InMoO4F in C2/m, at 1.5 GPa; r2SCAN; volume: 15.6 Å³ per atom
SrRh2As2 in I4/mmm, +3.6% uniaxial strain along [001]; OFR2; density of states within about 0.2 eV of the Fermi level: 0.529 states/eV per atom; energy relative to the unstrained cell: 3.612 meV/atom; uniaxial stress, positive in tension: 2.140 GPa